DFT results

Calculations on C30H37NO6 [P1] with r2SCAN+rVV10 yield a computed electronic band gap of 2.91 eV.